Relaxed structures from a DFT study of these cases:
- a Se vacancy with added 2 H near the interface of amorphous Al2O3 on monolayer WSe2
- a Se vacancy near the interface of amorphous Al2O3 on monolayer WSe2

They can include metastable forms and reference structures, such as a clean host or a free molecule. Learned potentials proposed many of the starting structures, and made any amorphous part.

A periodic cell (Al64H10O100Se31W16, charge +2), relaxed in r2SCAN+rVV10:
221
Lattice="13.1978 0 0 0 11.4296 0 0 0 19.3007" pbc="T T T"
Se 10.658 1.057 1.396
Se 0.775 1.02 1.545
Se 4.058 1.045 1.533
Se 7.374 1.043 1.495
Se 2.403 3.904 1.534
Se 5.716 3.899 1.538
Se 9.024 3.926 1.533
Se 4.065 6.744 1.514
Se 7.378 6.756 1.525
Se 2.406 9.62 1.525
Se 5.711 9.623 1.508
Se 9.003 9.648 1.488
Se 12.314 9.656 1.501
Se 12.27 3.951 1.56
Se 0.744 6.772 1.554
Se 10.656 6.793 1.561
W 9.074 0.141 3.12
W 12.229 0.141 3.133
W 10.646 2.876 3.146
W 2.423 0.084 3.211
W 5.728 0.099 3.188
W 4.056 2.947 3.206
W 7.396 2.935 3.187
W 0.731 2.954 3.194
W 2.415 5.808 3.198
W 5.723 5.812 3.196
W 9.019 5.815 3.222
W 12.285 5.828 3.236
W 0.745 8.696 3.2
W 4.067 8.653 3.174
W 7.367 8.678 3.175
W 10.656 8.725 3.185
H 10.653 1.048 4.077
Se 7.435 1.041 4.839
Se 0.701 1.053 4.821
Se 2.43 9.598 4.85
Se 5.71 9.618 4.838
Se 9.017 9.691 4.813
Se 12.267 9.702 4.847
Se 4.081 1.047 4.873
Se 9.045 3.845 4.861
Se 2.393 3.9 4.87
Se 5.732 3.895 4.859
Se 12.257 3.853 4.861
Se 0.76 6.774 4.856
Se 4.072 6.753 4.856
Se 7.365 6.779 4.868
Se 10.646 6.817 4.886
H 12.672 0.683 6.669
H 1.792 10.764 7.008
H 1.38 7.413 7.052
H 9.507 6.223 7.455
O 12.304 0.503 7.561
H 7.418 8.398 7.793
O 6.956 9.257 7.79
O 9.705 10.257 7.78
O 1.36 2.213 7.933
O 9.418 5.39 7.923
O 1.459 10.453 7.855
O 1.298 7.53 8.013
Al 10.565 0.388 8.143
O 6.832 6.088 8.119
O 4.19 7.443 8.124
O 9.052 1.128 8.18
O 6.575 0.364 8.271
O 11.559 3.13 8.341
O 7.035 3.348 8.317
O 12.029 5.883 8.336
O 4.258 1.871 8.393
O 12.105 8.88 8.36
Al 7.986 10.803 8.363
O 4.361 4.674 8.538
Al 5.296 8.866 8.504
Al 13.008 2.332 8.616
O 4.194 10.233 8.611
Al 13.006 10.427 8.624
Al 5.343 3.239 8.713
Al 12.841 7.283 8.748
Al 7.899 4.927 8.816
Al 10.847 4.684 8.85
Al 5.335 6.245 8.901
Al 5.029 0.348 8.985
Al 2.598 1.943 9.084
Al 8.222 2.305 9.117
Al 2.707 7.248 9.067
Al 10.538 9.38 9.059
Al 2.451 10.197 9.406
O 9.284 3.666 9.542
O 11.42 11.034 9.575
O 5.917 7.954 9.837
O 2.278 5.765 9.886
O 9.714 8.135 9.868
O 2.671 0.413 10.021
O 0.716 10.007 10.057
O 8.359 10.427 10.094
Al 3.585 4.542 10.216
O 2.862 8.587 10.239
O 13.146 1.689 10.258
O 2.452 3.109 10.441
O 5.248 3.323 10.539
O 0.078 7.343 10.49
O 7.693 1.673 10.637
O 5.068 0.562 10.727
O 7.56 4.973 10.659
O 10.611 5.449 10.654
O 4.886 5.86 10.66
Al 0.984 5.904 11.15
Al 8.483 8.898 11.13
Al 11.948 0.68 11.194
O 0.046 4.369 11.269
Al 9.191 4.389 11.264
Al 10.659 7.192 11.292
Al 13.151 9.133 11.41
Al 8.519 0.221 11.456
Al 5.716 7.596 11.517
O 10.218 0.856 11.63
Al 6.103 1.75 11.564
Al 0.93 2.711 11.572
Al 5.993 4.69 11.606
Al 3.492 0.539 11.672
O 11.408 8.817 11.671
O 9.051 7.401 11.991
Al 2.949 8.566 12.038
O 6.86 8.873 12.033
O 10.415 3.406 12.155
Al 11.705 4.652 12.18
O 12.617 10.768 12.252
O 3.547 10.287 12.414
O 1.829 0.987 12.535
O 1.998 6.175 12.509
O 9.037 10.037 12.484
O 7.022 0.376 12.562
O 1.266 8.789 12.578
O 12.522 1.778 12.662
O 6.579 3.231 12.656
O 6.418 6.294 12.656
O 11.649 6.416 12.656
O 4.362 7.73 12.666
O 4.287 1.82 12.805
O 4.488 4.71 13.04
O 1.784 3.42 13.097
O 8.723 5.041 13.119
Al 10.784 9.94 13.076
Al 10.555 1.859 13.231
Al 8.078 6.684 13.179
Al 0.289 0.444 13.505
Al 7.313 9.589 13.628
Al 2.62 5.071 13.737
O 8.708 2.136 13.777
O 12.205 4.229 13.834
Al 4.991 6.41 13.836
Al 2.728 1.909 13.91
Al 5.181 3.161 13.933
Al 7.936 3.71 13.917
O 10.776 0.026 14.047
Al 7.479 0.941 14.15
Al 3.916 10.314 14.144
Al 11.792 7.003 14.297
Al 1.152 8.908 14.317
Al 0.471 3.516 14.407
O 7.863 7.974 14.368
O 10.959 8.629 14.37
O 5.55 9.899 14.635
O 0.469 10.491 14.727
O 7.9 10.812 14.799
O 3.299 0.4 14.872
O 0.917 1.811 14.863
O 6.12 1.759 14.94
O 6.535 4.266 14.873
O 3.554 6.145 14.859
O 2.852 9.04 14.866
O 10.963 2.264 14.99
O 3.647 3.147 14.972
O 0.189 7.579 14.973
O 1.396 4.875 15.065
Al 11.19 4.006 15.322
O 11.08 5.887 15.485
O 5.831 6.901 15.489
Al 10.614 0.592 15.739
O 9.374 4.127 15.901
Al 7.543 7.585 16.113
Al 10.545 8.891 16.118
O 12.79 3.564 16.251
O 8.939 1.148 16.42
Al 4.378 6.384 16.377
Al 5.742 10.096 16.419
O 9.393 7.653 16.534
O 9.907 10.422 16.54
Al 3.19 0.472 16.648
O 12.218 0.463 16.554
Al 6.604 4.656 16.579
Al 0.17 10.516 16.556
Al 8.214 10.855 16.552
Al 6.06 1.715 16.714
Al 0.25 1.793 16.651
Al 3.604 3.438 16.733
Al 0.874 4.778 16.736
Al 9.633 5.883 16.675
Al 3.006 8.909 16.683
Al 0.158 7.751 16.795
O 7.162 9.168 16.845
O 7.756 5.926 16.916
O 12.126 9.018 16.902
Al 8.943 2.774 17.003
O 4.833 4.747 17.02
O 1.319 9.115 17.035
O 4.044 10.338 16.981
O 6.574 0.102 17.1
O 1.484 0.454 17.093
O 4.308 1.822 17.177
O 7.136 3.055 17.273
O 2.018 3.606 17.39
O 3.715 7.553 17.398
O 0.323 6.213 17.512
O 10.227 2.849 18.198
O 10.492 5.438 18.16
H 11.415 5.73 18.154
H 11.758 2.361 18.31
H 10.414 3.819 18.341
O 12.757 2.147 18.392
H 13.163 2.91 18.826

A periodic cell (Al64H10O100Se31W16, charge +2), relaxed in r2SCAN+rVV10:
221
Lattice="13.1978 0 0 0 11.4296 0 0 0 19.3007" pbc="T T T"
Se 10.319 0.882 1.456
Se 8.639 9.461 1.539
Se 0.409 0.833 1.592
Se 3.686 0.862 1.598
Se 6.984 0.851 1.556
Se 2.038 3.715 1.603
Se 5.353 3.719 1.602
Se 8.67 3.773 1.579
Se 11.925 3.771 1.612
Se 0.373 6.583 1.606
Se 3.692 6.559 1.575
Se 7.002 6.588 1.59
Se 10.294 6.618 1.623
Se 2.038 9.433 1.591
Se 5.341 9.442 1.577
Se 11.954 9.472 1.557
W 10.326 2.739 3.218
W 3.7 8.463 3.239
W 7.006 8.51 3.244
W 10.294 8.558 3.245
W 8.702 11.35 3.187
W 11.896 11.382 3.201
H 8.721 1.788 3.298
W 0.361 2.755 3.259
W 3.697 2.761 3.272
W 7.026 2.767 3.257
W 2.038 5.627 3.261
W 5.353 5.633 3.26
W 11.928 5.641 3.298
W 8.65 5.658 3.285
W 0.372 8.498 3.26
W 2.044 11.337 3.274
W 5.344 11.342 3.262
H 10.362 0.837 4.15
Se 7.037 0.842 4.924
Se 0.338 0.861 4.902
Se 3.696 0.866 4.945
Se 2.026 3.715 4.932
Se 5.368 3.717 4.93
Se 8.689 3.722 4.945
Se 11.915 3.679 4.947
Se 0.387 6.585 4.938
Se 3.693 6.566 4.924
Se 6.992 6.61 4.934
Se 10.292 6.652 4.938
Se 2.055 9.41 4.907
Se 5.338 9.429 4.911
Se 8.664 9.502 4.896
Se 11.913 9.524 4.913
H 1.512 8.284 7.21
H 1.74 11.38 7.304
H 9.624 6.308 7.529
O 12.36 0.595 7.677
H 7.5 8.425 7.807
O 7.04 9.285 7.77
O 9.777 10.262 7.757
O 1.539 10.573 7.807
O 1.477 2.099 7.865
O 9.534 5.435 7.92
O 1.423 7.682 7.962
Al 10.677 0.384 8.147
O 6.949 6.123 8.116
O 4.307 7.492 8.088
O 6.66 0.38 8.235
O 9.156 1.14 8.18
O 11.777 3.284 8.3
O 7.149 3.379 8.295
O 12.097 6.044 8.286
O 12.222 8.984 8.304
O 4.361 1.915 8.372
Al 13.042 2.165 8.44
Al 8.086 10.839 8.362
O 4.474 4.715 8.499
Al 5.387 8.921 8.496
O 4.274 10.279 8.588
Al 13.062 10.581 8.614
Al 5.453 3.276 8.701
Al 12.96 7.407 8.705
Al 11.011 4.766 8.826
Al 8.018 4.955 8.807
Al 5.444 6.292 8.886
Al 5.119 0.387 8.965
Al 2.815 7.328 9.018
Al 10.646 9.406 9.033
Al 2.688 1.987 9.059
Al 8.346 2.341 9.102
Al 2.512 10.264 9.383
O 9.406 3.697 9.522
O 11.419 10.999 9.661
O 2.348 5.837 9.795
O 6.005 7.994 9.826
O 9.829 8.173 9.863
O 2.774 0.466 10.012
O 0.791 10.065 10.032
O 8.428 10.459 10.094
O 0.017 1.71 10.201
Al 3.65 4.609 10.151
O 2.963 8.649 10.211
O 2.522 3.181 10.379
O 5.353 3.352 10.515
O 0.171 7.406 10.459
O 7.791 1.709 10.613
O 7.664 5 10.643
O 10.725 5.495 10.636
O 4.963 5.889 10.631
O 5.173 0.59 10.706
Al 1.075 5.961 11.095
Al 8.6 8.941 11.123
Al 12.024 0.712 11.164
O 0.134 4.436 11.247
Al 9.308 4.428 11.232
Al 10.77 7.236 11.281
Al 8.619 0.261 11.442
Al 0.047 9.186 11.39
Al 6.2 1.787 11.534
Al 0.974 2.771 11.492
Al 5.826 7.657 11.511
O 10.303 0.916 11.647
Al 6.077 4.727 11.574
Al 3.596 0.566 11.657
O 11.518 8.844 11.695
O 9.156 7.437 11.977
Al 3.055 8.61 12.008
O 6.973 8.918 12.028
O 10.514 3.456 12.149
Al 11.802 4.703 12.169
O 12.702 10.813 12.249
O 2.126 6.204 12.437
O 3.671 10.318 12.395
O 7.126 0.42 12.548
O 1.946 0.986 12.532
O 9.146 10.078 12.483
O 12.638 1.833 12.627
O 6.673 3.266 12.629
O 6.521 6.336 12.628
O 4.464 7.77 12.647
O 1.373 8.838 12.554
O 11.749 6.457 12.652
O 4.392 1.859 12.779
O 1.881 3.446 13.041
O 4.597 4.748 13.022
O 8.825 5.084 13.113
Al 10.903 9.99 13.072
Al 10.657 1.91 13.225
Al 8.181 6.724 13.165
Al 0.397 0.489 13.472
Al 7.446 9.636 13.616
Al 2.728 5.108 13.686
O 8.808 2.187 13.788
O 12.303 4.273 13.821
Al 5.096 6.448 13.812
Al 2.825 1.943 13.876
Al 5.275 3.193 13.909
Al 8.01 3.745 13.854
O 10.888 0.074 14.05
Al 7.577 0.986 14.132
Al 4.034 10.356 14.123
Al 11.901 7.059 14.285
Al 1.263 8.967 14.292
Al 0.577 3.551 14.351
O 7.981 8.016 14.359
O 11.068 8.68 14.373
O 5.667 9.944 14.622
O 0.577 10.545 14.715
O 1.023 1.858 14.841
O 3.656 6.184 14.831
O 2.963 9.089 14.848
O 8.014 10.868 14.796
O 3.416 0.442 14.853
O 6.217 1.799 14.926
O 3.744 3.183 14.946
O 6.646 4.301 14.851
O 11.078 2.313 14.981
O 1.499 4.913 15.01
O 0.306 7.636 14.952
Al 11.309 4.058 15.321
O 11.209 5.946 15.487
O 5.945 6.931 15.465
Al 10.731 0.646 15.738
O 9.542 4.181 15.973
Al 7.663 7.63 16.103
Al 10.661 8.939 16.116
O 12.906 3.616 16.242
Al 4.486 6.427 16.347
Al 5.86 10.146 16.4
O 9.071 1.202 16.451
O 9.51 7.703 16.542
O 10.022 10.469 16.541
Al 0.287 10.572 16.541
Al 8.334 10.913 16.545
Al 3.307 0.521 16.624
O 12.332 0.523 16.568
Al 0.366 1.851 16.626
Al 6.721 4.706 16.551
Al 6.173 1.767 16.698
Al 3.718 3.487 16.703
Al 0.994 4.836 16.687
Al 9.77 5.933 16.689
Al 3.123 8.958 16.662
Al 0.28 7.808 16.771
O 7.273 9.213 16.836
O 7.875 5.972 16.908
O 12.246 9.072 16.897
Al 9.065 2.828 17.039
O 4.948 4.792 16.995
O 1.439 9.173 17.023
O 4.161 10.387 16.969
O 6.69 0.154 17.091
O 1.602 0.516 17.078
O 4.421 1.873 17.164
O 7.246 3.107 17.265
O 2.14 3.681 17.368
O 3.836 7.6 17.374
O 0.464 6.269 17.484
O 10.641 5.519 18.183
H 11.569 5.794 18.151
O 10.298 2.909 18.296
O 12.919 2.243 18.401
H 11.926 2.452 18.351
H 10.502 3.878 18.401
H 0.163 3.015 18.781

A periodic cell (Al64H10O100Se31W16), relaxed in r2SCAN+rVV10:
221
Lattice="13.1978 0 0 0 11.4296 0 0 0 19.3007" pbc="T T T"
Se 10.736 1.016 1.541
Se 9.03 3.87 1.548
Se 4.131 6.671 1.544
Se 7.423 6.69 1.544
Se 12.392 9.55 1.519
Se 5.775 9.567 1.544
Se 9.077 9.552 1.512
Se 0.821 0.951 1.609
Se 4.127 0.977 1.581
Se 7.468 0.971 1.572
Se 2.477 3.814 1.585
Se 5.777 3.816 1.584
Se 12.405 3.89 1.579
Se 0.84 6.699 1.578
Se 10.732 6.697 1.569
Se 2.477 9.563 1.561
W 5.797 0.032 3.23
W 7.457 2.889 3.244
W 10.711 2.959 3.198
W 2.495 5.729 3.233
W 5.782 5.739 3.227
W 9.07 5.749 3.227
W 12.376 5.756 3.248
W 0.821 8.614 3.228
W 4.131 8.581 3.202
W 7.435 8.601 3.198
W 10.735 8.604 3.199
W 9.186 11.395 3.19
W 12.282 11.382 3.2
W 2.482 0.021 3.251
W 0.808 2.889 3.257
W 4.125 2.872 3.257
H 10.736 0.08 4.223
H 10.681 1.874 4.493
Se 0.73 0.949 4.869
Se 4.144 0.967 4.921
Se 7.539 0.951 4.866
Se 2.47 3.826 4.923
Se 5.789 3.832 4.908
Se 9.085 3.847 4.907
Se 12.352 3.839 4.912
Se 0.841 6.697 4.882
Se 4.141 6.687 4.889
Se 7.427 6.711 4.886
Se 10.718 6.716 4.895
Se 2.498 9.529 4.884
Se 5.774 9.545 4.861
Se 9.094 9.53 4.866
Se 12.345 9.544 4.905
H 1.374 7.492 7.034
H 1.676 11.161 7.113
H 9.511 6.236 7.434
O 12.279 0.571 7.672
H 7.418 8.468 7.765
O 6.941 9.317 7.803
O 9.676 10.27 7.788
O 1.444 10.533 7.809
O 1.361 2.202 7.909
O 9.42 5.424 7.939
O 1.295 7.601 7.998
Al 10.589 0.393 8.142
O 6.827 6.11 8.133
O 4.184 7.479 8.12
O 9.061 1.131 8.224
O 6.576 0.429 8.299
O 7.024 3.375 8.32
O 12.002 5.979 8.344
O 12.096 8.945 8.341
O 4.241 1.91 8.401
Al 12.929 2.152 8.445
O 11.608 3.209 8.355
Al 7.989 10.859 8.369
O 4.348 4.709 8.534
Al 5.285 8.907 8.496
O 4.187 10.275 8.602
Al 12.968 10.54 8.573
Al 5.33 3.271 8.702
Al 12.835 7.367 8.729
Al 10.877 4.721 8.834
Al 7.901 4.947 8.812
Al 5.323 6.277 8.893
Al 5.015 0.389 8.981
Al 2.693 7.299 9.05
Al 2.567 1.984 9.076
Al 8.208 2.321 9.112
Al 10.533 9.408 9.056
Al 2.409 10.254 9.358
O 9.267 3.687 9.537
O 11.321 10.996 9.667
O 5.898 7.99 9.834
O 2.269 5.818 9.876
O 9.707 8.173 9.883
O 2.659 0.45 10.018
O 0.682 10.05 10.016
O 8.303 10.454 10.111
O 13.11 1.698 10.221
Al 3.562 4.579 10.202
O 2.845 8.646 10.214
O 2.426 3.154 10.431
O 5.233 3.353 10.532
O 0.075 7.393 10.479
O 7.682 1.713 10.65
O 5.055 0.591 10.726
O 7.548 4.998 10.664
O 10.594 5.474 10.657
O 4.875 5.89 10.655
Al 0.959 5.94 11.129
Al 8.463 8.925 11.122
Al 11.914 0.685 11.156
Al 9.179 4.403 11.245
O 0.011 4.415 11.261
Al 10.637 7.218 11.289
Al 13.135 9.173 11.379
Al 8.5 0.248 11.453
Al 0.858 2.756 11.5
Al 5.696 7.615 11.507
Al 6.09 1.776 11.557
Al 5.977 4.712 11.594
Al 3.475 0.565 11.663
O 10.19 0.886 11.653
O 11.407 8.82 11.705
O 9.024 7.421 11.986
Al 2.946 8.634 12.004
O 6.839 8.887 12.037
O 10.39 3.432 12.157
Al 11.676 4.682 12.174
O 12.594 10.792 12.245
O 3.564 10.317 12.409
O 1.827 0.961 12.548
O 1.957 6.172 12.504
O 9.018 10.05 12.491
O 7.005 0.397 12.565
O 12.509 1.804 12.646
O 4.327 7.749 12.643
O 1.264 8.829 12.551
O 6.555 3.255 12.654
O 6.39 6.315 12.655
O 11.62 6.435 12.659
O 4.266 1.846 12.8
O 4.46 4.73 13.031
O 1.747 3.417 13.066
O 8.699 5.066 13.13
Al 10.775 9.957 13.074
Al 10.54 1.881 13.221
Al 8.053 6.704 13.173
Al 0.274 0.46 13.48
Al 7.316 9.61 13.618
Al 2.586 5.071 13.721
O 8.685 2.16 13.778
O 12.174 4.248 13.83
Al 4.951 6.43 13.818
Al 2.696 1.92 13.894
Al 5.153 3.177 13.922
Al 7.912 3.731 13.913
O 10.761 0.037 14.05
Al 3.906 10.34 14.141
Al 7.464 0.96 14.153
Al 11.766 7.026 14.293
Al 1.139 8.928 14.292
Al 0.439 3.513 14.374
O 7.848 7.992 14.365
O 10.929 8.647 14.378
O 5.535 9.916 14.636
O 0.452 10.505 14.711
O 3.518 6.158 14.845
O 7.884 10.828 14.799
O 3.292 0.422 14.871
O 0.899 1.824 14.857
O 6.097 1.773 14.938
O 6.506 4.278 14.87
O 2.836 9.064 14.854
O 10.94 2.281 14.978
O 3.618 3.165 14.957
O 1.365 4.867 15.048
O 0.172 7.602 14.952
Al 11.168 4.021 15.323
O 11.056 5.907 15.479
O 5.798 6.922 15.469
Al 10.599 0.612 15.733
O 9.351 4.139 15.9
Al 7.519 7.601 16.105
Al 10.523 8.907 16.124
O 12.755 3.572 16.25
O 8.912 1.165 16.401
Al 4.351 6.398 16.358
Al 5.724 10.11 16.416
O 12.206 0.482 16.537
O 9.37 7.668 16.537
O 9.888 10.441 16.546
Al 0.156 10.535 16.541
Al 3.175 0.486 16.645
Al 6.578 4.665 16.575
Al 8.196 10.873 16.552
Al 6.041 1.73 16.712
Al 0.244 1.815 16.656
Al 3.577 3.448 16.719
Al 0.842 4.776 16.721
Al 9.61 5.895 16.669
Al 2.987 8.928 16.673
Al 0.145 7.768 16.777
O 7.142 9.182 16.839
O 7.727 5.942 16.894
O 12.111 9.032 16.89
Al 8.925 2.785 17.006
O 4.803 4.76 17.004
O 1.301 9.133 17.017
O 4.027 10.353 16.976
O 6.554 0.116 17.093
O 1.47 0.461 17.077
O 4.29 1.839 17.166
O 7.115 3.07 17.266
O 1.982 3.588 17.358
O 3.697 7.569 17.377
O 0.324 6.229 17.48
O 10.452 5.422 18.143
O 10.218 2.818 18.183
H 11.359 5.748 18.201
H 11.759 2.312 18.334
O 12.758 2.114 18.395
H 10.406 3.779 18.359
H 13.148 2.831 18.915

A periodic cell (Al64H10O100Se31W16), relaxed in r2SCAN+rVV10:
221
Lattice="13.1978 0 0 0 11.4296 0 0 0 19.3007" pbc="T T T"
Se 11.195 0.973 1.448
Se 1.353 1.022 1.498
Se 4.603 1.016 1.536
Se 7.879 1.024 1.498
Se 2.933 3.873 1.548
Se 6.236 3.887 1.543
Se 4.604 6.711 1.543
Se 2.947 9.57 1.527
Se 6.262 9.582 1.528
Se 9.556 9.619 1.539
Se 12.855 9.563 1.509
Se 9.558 3.883 1.601
Se 1.281 6.702 1.576
Se 7.935 6.713 1.561
Se 11.2 6.723 1.602
Se 12.777 3.845 1.658
W 12.886 0.098 3.116
W 9.545 0.217 3.143
W 2.952 0.053 3.194
W 6.258 0.072 3.194
W 11.048 2.728 3.232
W 1.318 2.87 3.223
W 4.588 2.924 3.211
W 7.879 2.918 3.208
W 2.957 5.764 3.226
W 6.261 5.782 3.221
W 1.297 8.639 3.205
W 4.604 8.627 3.187
W 7.91 8.638 3.194
W 11.217 8.662 3.208
W 9.559 5.762 3.269
W 12.831 5.772 3.266
H 11.698 0.923 4.173
Se 6.251 9.595 4.834
Se 9.574 9.706 4.805
Se 12.834 9.672 4.844
Se 1.275 0.985 4.865
Se 4.601 1.007 4.865
Se 7.93 1.043 4.879
Se 12.764 3.748 4.862
Se 9.525 3.781 4.935
Se 2.937 3.855 4.896
Se 6.234 3.876 4.88
Se 1.304 6.729 4.88
Se 4.612 6.732 4.873
Se 7.905 6.752 4.9
Se 11.199 6.765 4.919
Se 2.962 9.576 4.859
H 8.62 1.429 7.031
H 1.198 7.415 7.007
H 1.632 10.971 6.989
H 9.365 6.156 7.38
O 12.181 0.589 7.648
O 1.354 10.5 7.786
O 9.125 1.601 7.865
O 1.274 2.244 7.936
H 7.079 8.104 7.897
O 6.733 9.032 7.852
O 9.428 10.449 7.895
O 9.271 5.404 7.972
O 1.089 7.602 7.967
Al 10.488 0.496 8.121
O 3.972 7.418 8.12
O 6.559 0.306 8.245
O 6.676 6.183 8.218
O 6.908 3.401 8.339
O 11.897 8.998 8.336
O 4.181 1.875 8.398
O 11.482 3.187 8.427
O 11.836 5.983 8.379
Al 7.696 10.466 8.435
Al 12.845 2.174 8.457
Al 5.022 8.835 8.512
Al 12.866 10.543 8.488
O 4.212 4.682 8.564
O 4.064 10.286 8.585
Al 5.214 3.267 8.735
Al 12.642 7.398 8.712
Al 10.738 4.711 8.874
Al 7.758 4.995 8.86
Al 5.134 6.258 8.941
Al 4.971 0.36 8.953
Al 2.469 7.297 9.034
Al 2.49 1.973 9.076
Al 8.112 2.382 9.122
Al 10.374 9.507 9.113
Al 2.275 10.269 9.353
O 9.152 3.702 9.613
O 11.135 11.102 9.656
O 2.105 5.812 9.868
O 5.611 7.99 9.895
O 9.577 8.213 9.895
O 2.547 0.447 10.026
O 0.524 10.083 9.976
O 13.013 1.705 10.23
Al 3.398 4.59 10.219
O 2.678 8.65 10.196
O 8.107 10.38 10.159
O 2.334 3.14 10.442
O 5.171 3.301 10.546
O 13.132 7.419 10.459
O 7.589 1.631 10.575
O 4.975 0.561 10.7
O 7.421 5.022 10.694
O 10.469 5.486 10.689
O 4.724 5.832 10.694
Al 0.807 5.956 11.132
Al 11.801 0.718 11.164
Al 8.365 8.902 11.196
Al 9.048 4.432 11.316
O 13.092 4.414 11.259
Al 10.548 7.227 11.296
Al 13.016 9.202 11.363
Al 8.385 0.216 11.476
Al 0.756 2.753 11.503
Al 5.988 1.775 11.551
Al 5.855 4.677 11.633
Al 5.558 7.605 11.559
Al 3.384 0.548 11.656
O 10.065 0.899 11.659
O 11.288 8.845 11.689
O 8.94 7.409 12.021
Al 2.816 8.615 11.997
O 6.73 8.856 12.072
O 10.277 3.443 12.187
Al 11.568 4.684 12.181
O 12.478 10.808 12.236
O 3.457 10.295 12.398
O 1.723 0.953 12.548
O 1.843 6.171 12.488
O 1.135 8.834 12.544
O 8.926 10.06 12.495
O 6.898 0.411 12.561
O 12.4 1.814 12.653
O 6.468 3.236 12.669
O 6.266 6.308 12.678
O 11.55 6.45 12.654
O 4.188 7.736 12.673
O 4.17 1.82 12.786
O 4.353 4.711 13.05
O 1.64 3.416 13.061
O 8.584 5.075 13.144
Al 10.673 9.967 13.086
Al 10.415 1.881 13.232
Al 7.928 6.704 13.186
Al 0.168 0.467 13.486
Al 2.467 5.066 13.716
Al 7.131 9.584 13.673
O 8.581 2.156 13.776
O 12.074 4.259 13.832
Al 4.832 6.404 13.845
Al 2.601 1.909 13.887
Al 5.078 3.16 13.933
O 10.657 0.045 14.059
Al 7.908 3.761 14.073
Al 3.78 10.317 14.137
Al 7.36 0.966 14.155
Al 11.65 7.022 14.3
Al 1.009 8.924 14.293
Al 0.33 3.504 14.375
O 7.708 7.978 14.384
O 10.812 8.644 14.377
O 5.413 9.888 14.636
O 0.326 10.504 14.709
O 7.753 10.818 14.795
O 3.188 0.404 14.865
O 0.801 1.821 14.855
O 5.989 1.76 14.949
O 6.393 4.276 14.889
O 3.39 6.145 14.851
O 2.708 9.052 14.854
O 10.822 2.287 14.98
O 3.522 3.139 14.952
O 1.256 4.857 15.048
O 0.049 7.596 14.96
Al 11.06 4.015 15.314
O 10.898 5.886 15.458
O 5.664 6.908 15.497
Al 10.497 0.622 15.748
O 9.136 4.113 15.779
Al 7.386 7.592 16.125
Al 10.403 8.913 16.128
O 12.631 3.574 16.237
O 8.774 1.16 16.365
Al 4.205 6.382 16.375
Al 5.604 10.101 16.428
O 12.108 0.509 16.546
O 9.243 7.673 16.526
Al 0.041 10.546 16.547
O 9.774 10.45 16.544
Al 3.066 0.467 16.641
Al 6.432 4.662 16.598
Al 9.465 5.905 16.648
Al 8.078 10.872 16.55
Al 5.918 1.717 16.723
Al 0.184 1.837 16.677
Al 3.446 3.417 16.712
Al 0.716 4.764 16.72
Al 2.859 8.917 16.68
Al 0.027 7.771 16.794
O 7.022 9.176 16.839
O 7.601 5.932 16.898
O 11.989 9.033 16.888
Al 8.779 2.776 16.974
O 4.655 4.742 17.013
O 1.177 9.136 17.018
O 3.912 10.333 16.97
O 6.436 0.105 17.098
O 1.368 0.443 17.067
O 4.169 1.819 17.167
O 6.984 3.064 17.27
O 1.825 3.508 17.31
O 3.547 7.551 17.387
O 0.212 6.222 17.472
O 10.113 2.812 18.08
O 10.284 5.399 18.107
H 11.171 5.757 18.239
H 11.721 2.285 18.346
H 10.292 3.762 18.304
O 12.714 2.134 18.402
H 13.07 2.837 18.977
